Relaxed structures from a DFT study of these cases:
- MoCl5 adsorbed on a full inhibitor layer of butylphosphonic acid (bound by BuPO3H2 → PC4H10O3* + ½ H2; 5.2 per nm²) on bare cubic TaN(100), distorted
- the reaction [C4H9O3P]H* + MoCl5 → [C4H9O3P]MoCl4* + HCl at a full inhibitor layer of butylphosphonic acid (bound by BuPO3H2 → PC4H10O3* + ½ H2; 5.2 per nm²) on bare cubic TaN(100), distorted
- the reaction MoCl5 → MoCl4* + Cl* at a full inhibitor layer of butylphosphonic acid (bound by BuPO3H2 → PC4H10O3* + ½ H2; 5.2 per nm²) on bare cubic TaN(100), distorted
- MoCl5 adsorbed on a full inhibitor layer of butylphosphonic acid (bound by BuPO3H2 → PC4H10O3* + ½ H2; 5.2 per nm²), less one molecule per cell, on bare cubic TaN(100), distorted
- the reaction MoCl5 → MoCl4* + Cl* at a full inhibitor layer of butylphosphonic acid (bound by BuPO3H2 → PC4H10O3* + ½ H2; 5.2 per nm²), less one molecule per cell, on bare cubic TaN(100), distorted
- the reaction [C4H9O3P]H* + MoCl5 → [C4H9O3P]MoCl4* + HCl at a full inhibitor layer of butylphosphonic acid (bound by BuPO3H2 → PC4H10O3* + ½ H2; 5.2 per nm²), less one molecule per cell, on bare cubic TaN(100), distorted

They can include metastable forms and reference structures, such as a clean host or a free molecule. Learned potentials proposed many of the starting structures, and made any amorphous part.

A slab (C32Cl4H79MoN48O24P8Ta48, net moment 2.8 μB), relaxed in r2SCAN+rVV10 with the first 32 atoms held:
244
Lattice="12.4087 0 0 0 12.4087 0 0 0 27.5" pbc="T T F"
N 0 0 6
N 3.102 0 6
N 6.204 0 6
N 9.306 0 6
Ta 1.551 1.551 6
Ta 4.653 1.551 6
Ta 7.755 1.551 6
Ta 10.858 1.551 6
N 0 3.102 6
N 3.102 3.102 6
N 6.204 3.102 6
N 9.306 3.102 6
Ta 1.551 4.653 6
Ta 4.653 4.653 6
Ta 7.755 4.653 6
Ta 10.858 4.653 6
N 0 6.204 6
N 3.102 6.204 6
N 6.204 6.204 6
N 9.306 6.204 6
Ta 1.551 7.755 6
Ta 4.653 7.755 6
Ta 7.755 7.755 6
Ta 10.858 7.755 6
N 0 9.306 6
N 3.102 9.306 6
N 6.204 9.306 6
N 9.306 9.306 6
Ta 1.551 10.858 6
Ta 4.653 10.858 6
Ta 7.755 10.858 6
Ta 10.858 10.858 6
Ta 2.886 0.002 8.133
N 4.655 1.353 8.097
N 11.032 1.453 8.079
N 7.593 1.651 8.079
N 1.566 1.75 8.088
Ta 3.337 3.101 8.129
N 7.783 4.444 8.082
N 1.624 4.487 8.082
N 10.809 4.704 8.099
N 4.63 4.877 8.051
Ta 9.127 6.187 8.125
N 4.717 7.567 8.071
N 10.865 7.576 8.098
N 1.504 7.941 8.072
N 7.766 7.936 8.106
Ta 3.297 9.273 8.146
Ta 9.501 9.322 8.118
N 1.595 10.639 8.068
N 7.817 10.806 8.098
N 4.602 11.019 8.085
N 10.847 11.068 8.075
Ta 9.248 0.165 8.169
Ta 9.374 2.942 8.184
Ta 6.017 3.118 8.18
Ta 0.172 6.17 8.159
Ta 2.925 6.239 8.154
Ta 6.053 9.335 8.175
Ta 0.204 12.394 8.185
Ta 6.375 6.186 8.25
Ta 12.262 9.327 8.256
Ta 12.358 3.134 8.372
Ta 6.268 12.377 8.377
N 3.075 0.01 10.297
Ta 4.727 1.477 10.299
Ta 1.506 1.606 10.289
Ta 10.851 1.624 10.349
N 3.148 3.079 10.289
Ta 1.456 4.575 10.29
Ta 10.891 4.611 10.321
Ta 4.71 4.69 10.264
Ta 7.619 4.718 10.312
N 3.096 6.145 10.33
N 9.304 6.224 10.318
Ta 7.707 7.695 10.292
Ta 1.586 7.764 10.273
Ta 4.663 7.768 10.269
Ta 10.948 7.82 10.283
N 9.333 9.287 10.315
N 3.125 9.377 10.316
Ta 1.499 10.812 10.297
Ta 10.997 10.794 10.286
Ta 4.764 10.925 10.318
Ta 7.728 10.893 10.32
N 9.4 12.327 10.35
N 12.388 0.056 10.407
Ta 7.805 1.465 10.372
N 6.245 3.032 10.4
N 9.235 3.173 10.384
N 0.029 6.205 10.356
N 6.214 9.3 10.383
N 6.134 6.278 10.477
N 0.087 9.242 10.486
N 6.273 0.018 10.628
N 12.372 3.081 10.624
O 4.776 4.653 12.32
O 10.895 4.997 12.34
O 11.006 7.549 12.322
O 1.856 7.839 12.332
O 4.422 7.761 12.322
O 7.715 10.552 12.343
O 4.569 1.256 12.413
O 10.605 1.677 12.428
O 1.675 1.8 12.414
O 1.672 4.381 12.377
O 7.322 4.734 12.36
O 7.765 7.979 12.401
O 1.36 10.831 12.37
O 11.209 10.811 12.386
O 4.561 11.092 12.379
O 8.123 1.312 12.451
H 5.456 2.349 13.131
P 3.138 7.61 13.141
H 10.094 9.925 13.122
H 0.684 0.685 13.221
H 11.682 2.553 13.154
P 1.41 3.101 13.207
P 6.042 4.442 13.159
H 2.664 5.509 13.161
P 10.79 6.289 13.164
P 8.003 9.305 13.181
P 0.094 11.039 13.212
P 4.794 12.352 13.22
H 6.96 0.372 13.271
H 8.694 6.778 13.265
P 9.357 1.58 13.385
H 9.117 3.94 13.425
O 5.994 2.976 13.689
O 12.359 3.038 13.726
O 9.475 9.364 13.666
O 0.157 0.077 13.794
O 3.027 6.187 13.787
O 9.377 6.352 13.841
O 6.227 12.395 13.821
C 9.05 3.157 14.171
H 0.442 6.756 14.161
H 3.997 9.452 14.256
H 2.82 0.459 14.414
H 7.997 3.042 14.424
H 5.797 6.422 14.391
H 0.427 9.022 14.363
O 9.542 0.535 14.46
H 3.337 2.708 14.533
C 11.971 6.206 14.508
H 6.035 9.021 14.462
H 12.271 5.158 14.56
C 6.137 5.415 14.648
C 3.273 8.69 14.553
C 12.401 9.985 14.646
C 2.401 3.253 14.686
H 2.319 9.198 14.673
C 7.068 9.286 14.703
C 3.72 12.298 14.658
H 2.677 4.305 14.75
H 7.214 5.482 14.827
H 11.339 9.803 14.809
H 3.398 11.261 14.754
H 7.073 10.329 15.038
H 10.739 4.003 15.247
C 9.8 3.488 15.454
H 7.428 7.336 15.585
H 4.635 7.51 15.75
H 8.762 8.435 15.734
H 4.365 4.92 15.781
C 7.676 8.377 15.787
H 1.625 10.867 15.787
C 4.399 0.357 15.948
H 4.687 1.41 15.858
H 10.143 2.567 15.932
H 5.67 3.761 15.936
C 5.447 4.83 15.885
C 11.51 6.68 15.889
H 11.411 7.766 15.903
C 3.673 8.012 15.865
C 0.574 10.599 15.921
H 1.532 1.777 16.01
C 1.689 2.857 15.978
H 0.684 3.281 15.984
H 10.518 6.286 16.105
H 2.95 7.225 16.1
H 0.059 11.539 16.104
H 5.342 12.227 16.052
H 8.914 5.319 16.16
H 7.946 3.889 16.431
Cl 7.35 1.411 16.499
C 8.967 4.269 16.462
Cl 9.658 10.659 16.5
Mo 9.439 0.471 16.7
H 1.077 6.559 16.748
H 0.119 5.109 16.912
H 2.866 9.673 16.913
H 4.608 9.662 16.887
C 0.065 6.202 16.972
H 1.019 8.795 17.019
C 3.729 9.019 17.006
H 2.572 4.436 17.111
H 6.981 5.635 17.146
C 0.404 9.695 17.134
C 3.586 0.137 17.214
H 2.647 0.69 17.181
Cl 11.596 1.143 17.171
H 3.462 2.935 17.198
C 2.449 3.349 17.201
C 5.902 5.49 17.185
C 7.231 8.734 17.205
H 11.778 9.351 17.162
H 5.472 6.487 17.263
H 7.238 9.821 17.332
H 3.306 11.495 17.266
H 6.202 8.412 17.357
C 9.492 4.131 17.883
H 10.568 4.305 17.933
H 8.183 7.017 18.141
H 9.139 8.5 18.198
H 9.312 3.123 18.266
C 8.125 8.101 18.263
H 5.998 3.685 18.379
C 5.562 4.687 18.431
C 12.078 6.606 18.386
C 3.701 8.4 18.397
C 4.374 0.496 18.468
H 4.682 1.544 18.466
C 1.758 3.033 18.52
H 12.144 7.682 18.535
H 2.794 7.802 18.53
C 0.705 10.395 18.453
H 1.714 10.812 18.477
H 5.287 12.309 18.543
H 0.756 3.467 18.554
H 4.484 4.58 18.563
H 9.002 4.83 18.566
H 11.052 6.31 18.605
H 4.555 7.748 18.586
H 0.004 11.216 18.613
H 1.644 1.959 18.669
Cl 9.059 0.286 19.004
H 0.317 6.127 19.123
H 3.703 9.175 19.165
H 5.957 5.174 19.325
H 7.753 8.306 19.268
H 0.613 9.706 19.295
H 3.78 0.324 19.367
H 2.328 3.428 19.363

A slab (C32Cl5H80MoN48O24P8Ta48, net moment 2.4 μB), relaxed in r2SCAN+rVV10 with the first 32 atoms held:
246
Lattice="12.4087 0 0 0 12.4087 0 0 0 27.5" pbc="T T F"
N 0 0 6
N 3.102 0 6
N 6.204 0 6
N 9.306 0 6
Ta 1.551 1.551 6
Ta 4.653 1.551 6
Ta 7.755 1.551 6
Ta 10.858 1.551 6
N 0 3.102 6
N 3.102 3.102 6
N 6.204 3.102 6
N 9.306 3.102 6
Ta 1.551 4.653 6
Ta 4.653 4.653 6
Ta 7.755 4.653 6
Ta 10.858 4.653 6
N 0 6.204 6
N 3.102 6.204 6
N 6.204 6.204 6
N 9.306 6.204 6
Ta 1.551 7.755 6
Ta 4.653 7.755 6
Ta 7.755 7.755 6
Ta 10.858 7.755 6
N 0 9.306 6
N 3.102 9.306 6
N 6.204 9.306 6
N 9.306 9.306 6
Ta 1.551 10.858 6
Ta 4.653 10.858 6
Ta 7.755 10.858 6
Ta 10.858 10.858 6
Ta 2.878 0.009 8.129
N 4.645 1.361 8.093
N 11.024 1.463 8.084
N 7.582 1.648 8.083
N 1.554 1.753 8.097
Ta 3.323 3.108 8.128
N 1.596 4.485 8.079
N 7.767 4.455 8.089
N 10.807 4.701 8.098
N 4.625 4.881 8.055
Ta 2.905 6.23 8.141
Ta 9.121 6.192 8.116
N 4.695 7.576 8.068
N 10.855 7.583 8.093
N 1.511 7.946 8.084
N 7.755 7.941 8.093
Ta 3.297 9.291 8.137
Ta 9.489 9.328 8.111
N 1.583 10.645 8.061
N 7.807 10.818 8.105
N 4.597 11.033 8.097
N 10.843 11.067 8.087
Ta 9.247 0.173 8.171
Ta 9.36 2.943 8.193
Ta 6.006 3.124 8.178
Ta 0.164 6.18 8.16
Ta 6.043 9.346 8.169
Ta 0.195 12.398 8.187
Ta 6.357 6.192 8.261
Ta 12.263 9.327 8.272
Ta 12.351 3.13 8.39
Ta 6.255 12.382 8.389
N 3.058 0.025 10.291
Ta 4.701 1.484 10.303
Ta 1.478 1.63 10.307
N 3.13 3.092 10.287
Ta 1.438 4.578 10.297
Ta 10.874 4.623 10.324
Ta 4.691 4.704 10.27
Ta 7.596 4.736 10.332
N 3.077 6.165 10.314
N 9.298 6.228 10.303
Ta 7.717 7.695 10.269
Ta 1.563 7.786 10.283
Ta 4.671 7.773 10.262
Ta 10.939 7.837 10.277
N 9.322 9.309 10.305
N 3.119 9.38 10.303
Ta 1.495 10.832 10.287
Ta 10.989 10.793 10.296
Ta 4.745 10.941 10.337
Ta 7.704 10.902 10.331
N 12.367 0.067 10.41
Ta 7.769 1.491 10.377
Ta 10.804 1.618 10.377
N 6.223 3.052 10.399
N 9.212 3.19 10.391
N 0.016 6.221 10.356
N 6.202 9.304 10.378
N 9.368 12.33 10.362
N 6.125 6.291 10.486
N 0.08 9.262 10.506
N 6.251 0.029 10.638
N 12.33 3.083 10.64
O 4.741 4.656 12.324
O 10.871 5.036 12.317
O 10.971 7.596 12.316
O 4.439 7.751 12.303
O 1.879 7.877 12.34
O 4.528 1.284 12.398
O 8.036 1.399 12.431
O 1.66 1.828 12.43
O 1.645 4.404 12.371
O 7.278 4.77 12.385
O 7.888 7.948 12.353
O 7.663 10.495 12.364
O 11.217 10.806 12.413
O 1.374 10.883 12.35
O 4.521 11.128 12.387
O 10.505 1.623 12.475
H 5.408 2.35 13.116
H 11.565 2.49 13.089
P 3.165 7.647 13.147
H 6.966 0.471 13.182
H 0.7 0.724 13.221
P 1.31 3.133 13.194
P 6 4.434 13.178
H 2.709 5.538 13.204
P 10.803 6.321 13.153
P 7.993 9.252 13.184
H 10.088 9.982 13.155
P 0.118 11.073 13.207
P 4.806 12.392 13.218
H 8.71 6.732 13.288
P 9.24 1.602 13.438
H 9.008 3.961 13.439
O 12.237 3.061 13.598
O 6.26 0.021 13.729
O 5.978 2.957 13.666
O 9.453 9.476 13.748
O 0.145 0.115 13.772
O 3.037 6.237 13.82
O 9.417 6.368 13.873
H 0.539 6.668 13.942
C 9.025 3.203 14.214
H 4.19 9.431 14.198
H 0.667 9.113 14.343
H 2.789 0.114 14.431
C 12.063 6.227 14.409
H 6.107 8.55 14.359
O 9.244 0.541 14.51
H 12.268 5.161 14.497
H 5.857 6.385 14.477
C 3.387 8.765 14.52
H 3.192 3.095 14.614
H 8.007 3.094 14.595
H 2.504 9.391 14.611
C 0.132 10.018 14.642
C 2.137 3.346 14.749
C 6.046 5.334 14.708
C 7.06 8.985 14.668
C 3.835 12.355 14.709
H 11.517 9.695 14.812
H 2.111 4.426 14.922
H 10.862 3.987 15.027
H 7.1 5.256 14.996
H 3.907 11.316 15.042
H 6.855 9.98 15.077
H 9.569 10.163 15.33
C 9.929 3.57 15.392
H 7.596 7.057 15.512
H 8.866 8.203 15.621
H 3.969 1.872 15.699
H 4.132 5.124 15.69
C 7.787 8.105 15.723
H 1.698 11.059 15.726
C 11.822 6.801 15.808
H 4.58 7.454 15.774
H 11.96 7.878 15.809
C 4.313 0.854 15.856
H 5.399 0.896 15.857
H 1.554 1.57 15.875
H 10.217 2.666 15.917
H 0.411 2.874 15.946
H 5.193 3.727 15.875
C 5.166 4.819 15.858
C 3.712 8.11 15.866
C 0.684 10.692 15.904
C 1.481 2.659 15.951
H 9.393 5.561 16.067
H 10.799 6.62 16.132
H 0.082 11.58 16.109
H 2.883 7.464 16.165
C 9.309 4.531 16.409
H 8.243 4.336 16.483
H 1.402 6.297 16.452
Cl 9.89 10.44 16.581
Cl 6.827 11.526 16.579
H 0.21 5.051 16.704
H 4.91 9.671 16.73
Mo 8.819 0.343 16.844
C 0.371 6.13 16.787
H 3.191 9.93 16.84
C 3.962 9.165 16.932
H 1.36 8.949 16.978
Cl 7.458 2.189 17.065
H 5.845 6.418 17.116
C 0.673 9.787 17.129
C 3.821 0.326 17.204
Cl 11.075 0.965 17.207
C 2.106 3.161 17.246
H 2.102 4.254 17.23
C 5.655 5.348 17.204
C 7.421 8.391 17.176
H 12.095 9.339 17.239
H 4.016 11.664 17.229
H 2.734 0.44 17.262
H 3.157 2.881 17.268
H 6.356 8.22 17.333
H 6.618 4.887 17.433
H 7.58 9.439 17.41
H 11.017 4.355 17.738
C 9.928 4.349 17.789
H 8.062 6.474 17.975
H 9.305 7.723 18.003
C 8.234 7.537 18.134
H 9.638 3.388 18.214
H 3.726 5.558 18.185
C 0.222 6.54 18.245
C 4.487 0.927 18.434
H 4.473 2.016 18.434
C 4.706 5.108 18.366
H 0.539 7.566 18.42
C 3.945 8.631 18.355
C 1.003 10.536 18.413
H 2 10.978 18.383
H 5.53 0.619 18.5
C 1.41 2.678 18.508
H 4.559 4.043 18.548
H 9.621 5.13 18.486
H 4.705 7.865 18.515
H 1.377 1.588 18.561
H 0.377 3.027 18.551
H 11.594 6.451 18.572
H 2.976 8.183 18.593
H 0.284 11.342 18.576
H 0.824 5.892 18.887
H 4.13 9.433 19.071
Cl 8.693 12.256 19.124
H 7.986 7.772 19.17
H 3.975 0.594 19.34
H 5.107 5.543 19.283
H 0.962 9.87 19.278
H 1.931 3.04 19.396

A slab (C28Cl5H70MoN48O21P7Ta48, net moment 3.4 μB), relaxed in r2SCAN+rVV10 with the first 32 atoms held:
228
Lattice="12.4087 0 0 0 12.4087 0 0 0 27.5" pbc="T T F"
N 0 0 6
N 3.102 0 6
N 6.204 0 6
N 9.306 0 6
Ta 1.551 1.551 6
Ta 4.653 1.551 6
Ta 7.755 1.551 6
Ta 10.858 1.551 6
N 0 3.102 6
N 3.102 3.102 6
N 6.204 3.102 6
N 9.306 3.102 6
Ta 1.551 4.653 6
Ta 4.653 4.653 6
Ta 7.755 4.653 6
Ta 10.858 4.653 6
N 0 6.204 6
N 3.102 6.204 6
N 6.204 6.204 6
N 9.306 6.204 6
Ta 1.551 7.755 6
Ta 4.653 7.755 6
Ta 7.755 7.755 6
Ta 10.858 7.755 6
N 0 9.306 6
N 3.102 9.306 6
N 6.204 9.306 6
N 9.306 9.306 6
Ta 1.551 10.858 6
Ta 4.653 10.858 6
Ta 7.755 10.858 6
Ta 10.858 10.858 6
Ta 2.885 0.002 8.132
N 4.649 1.365 8.098
N 10.954 1.383 8.072
N 1.543 1.748 8.076
N 7.651 1.707 8.073
Ta 9.443 3.019 8.138
Ta 3.31 3.097 8.148
N 1.6 4.48 8.06
N 7.792 4.459 8.066
N 10.8 4.789 8.113
N 4.61 4.861 8.065
Ta 9.116 6.216 8.132
N 4.694 7.558 8.058
N 10.873 7.582 8.104
N 1.488 7.942 8.091
N 7.731 7.944 8.089
Ta 9.486 9.302 8.127
N 1.58 10.649 8.089
N 7.782 10.74 8.077
N 4.596 11.022 8.107
N 10.828 11.045 8.069
Ta 9.17 0.082 8.153
Ta 6.024 3.122 8.222
Ta 0.162 6.183 8.209
Ta 2.918 6.243 8.177
Ta 6.36 6.185 8.224
Ta 3.264 9.264 8.181
Ta 6.016 9.323 8.162
Ta 0.186 12.389 8.18
Ta 12.285 3.123 8.266
Ta 12.26 9.327 8.283
Ta 6.291 12.397 8.323
N 3.077 0.007 10.3
Ta 4.727 1.517 10.316
Ta 7.777 1.51 10.309
Ta 1.517 1.554 10.3
Ta 10.876 1.626 10.306
N 3.12 3.098 10.328
N 9.254 3.176 10.31
Ta 10.893 4.597 10.306
Ta 1.454 4.65 10.264
Ta 4.719 4.665 10.271
Ta 7.637 4.715 10.255
N 9.273 6.227 10.316
Ta 1.581 7.747 10.313
Ta 7.657 7.726 10.266
Ta 4.627 7.804 10.269
Ta 10.913 7.785 10.283
N 9.298 9.287 10.326
Ta 1.455 10.819 10.334
Ta 10.964 10.795 10.282
Ta 7.708 10.891 10.257
Ta 4.712 10.953 10.335
N 9.364 12.348 10.336
N 12.36 0.04 10.376
N 6.246 3.062 10.443
N 3.113 6.152 10.366
N 12.384 6.226 10.402
N 6.115 6.273 10.443
N 6.172 9.339 10.36
N 3.089 9.395 10.363
N 0.013 3.085 10.506
N 0.055 9.222 10.526
N 6.258 0.023 10.58
O 8.123 1.601 12.31
O 7.553 8.026 12.333
O 7.711 10.574 12.323
O 4.68 1.315 12.448
O 10.656 1.625 12.352
O 4.884 4.716 12.414
O 7.437 4.713 12.363
O 10.791 4.908 12.369
O 10.841 7.471 12.402
O 1.909 7.778 12.42
O 4.467 7.865 12.364
O 1.272 10.863 12.421
O 11.144 10.862 12.363
O 4.523 11.165 12.432
Cl 1.693 1.55 12.679
Cl 1.248 4.638 12.72
H 8.412 5.644 13.042
H 9.992 8.6 13.037
P 7.924 9.273 13.127
H 9.943 11.676 13.15
H 7.006 11.774 13.071
P 4.915 0.001 13.241
P 9.375 1.359 13.159
H 5.606 2.367 13.2
P 6.179 4.453 13.225
H 3.874 5.567 13.229
P 10.521 6.166 13.19
P 3.214 7.659 13.204
P 12.406 10.927 13.264
O 9.034 6.161 13.636
O 9.403 9.191 13.592
O 6.426 12.348 13.636
H 0.308 0.609 13.686
O 6.168 2.997 13.741
O 9.383 12.295 13.684
O 3.349 6.188 13.841
H 0.376 8.765 13.99
O 12.332 12.219 14.137
H 6.734 6.437 14.346
H 9.802 3.282 14.434
H 3.336 9.692 14.389
H 11.229 9.369 14.501
C 12.286 9.615 14.465
H 6.027 9.683 14.471
C 9.272 2.346 14.639
C 6.27 5.501 14.663
H 12.284 6.758 14.704
C 3.161 8.651 14.685
C 7.063 9.405 14.677
H 8.213 2.581 14.761
C 11.322 6.241 14.799
C 4.315 0.074 14.934
H 5.241 5.722 14.94
Mo 1.926 4.805 15.036
H 2.124 8.589 15.011
H 2.574 1.318 15.134
H 11.519 5.203 15.087
H 7.064 8.388 15.084
H 2.207 12.018 15.072
H 4.987 0.842 15.341
H 7.622 11.386 15.34
H 4.699 11.538 15.346
C 2.918 0.339 15.46
H 10.186 7.925 15.593
H 5.096 8.279 15.621
Cl 0.332 3.225 15.655
Cl 3.786 3.597 15.671
H 8.038 4.79 15.71
H 8.806 10.155 15.705
C 7.733 10.356 15.679
H 10.871 1.407 15.752
C 9.819 1.665 15.896
C 6.963 4.887 15.882
H 9.474 6.366 15.889
C 10.428 6.896 15.875
C 4.039 8.18 15.853
C 0.346 9.879 15.902
H 1.259 10.478 15.931
H 6.571 3.88 16.043
H 3.854 7.121 16.026
H 9.29 0.721 16.056
H 0.605 8.91 16.342
H 11.512 11.552 16.463
H 10.752 9.987 16.656
C 11.697 10.525 16.789
H 10.095 3.537 16.916
C 2.96 0.296 16.992
H 7.135 6.718 17.004
H 4 9.975 17.039
C 9.662 2.551 17.123
C 6.69 5.722 17.126
Cl 1.842 5.991 17.054
C 3.714 8.924 17.142
C 7.17 10.213 17.085
H 6.086 10.366 17.071
H 0.819 0.554 17.228
H 5.609 5.875 17.208
H 3.862 0.819 17.331
H 8.595 2.712 17.311
C 11.004 6.875 17.284
H 11.959 7.4 17.315
H 2.631 8.915 17.294
H 3.072 11.666 17.319
H 7.332 9.187 17.435
H 1.757 2.004 17.539
H 11.232 5.843 17.571
C 1.75 0.923 17.664
H 7.615 12.228 17.749
H 9.826 8.542 18.03
H 8.898 11.064 18.078
C 7.813 11.196 18.052
H 11.405 1.86 18.2
H 9.084 6.967 18.298
C 10.036 7.499 18.282
H 5.469 8.27 18.251
C 12.102 10.484 18.256
C 10.328 1.955 18.355
H 8.275 4.879 18.355
C 7.2 5.068 18.401
C 4.385 8.314 18.365
H 0.663 10.962 18.408
H 4.021 7.298 18.528
H 9.929 0.961 18.573
H 6.702 4.108 18.562
H 12.182 9.453 18.608
H 1.735 0.702 18.733
H 11.378 11.001 18.889
H 7.435 11.067 19.068
H 10.17 2.579 19.237
H 7.006 5.694 19.273
H 10.444 7.48 19.294
H 4.167 8.898 19.261
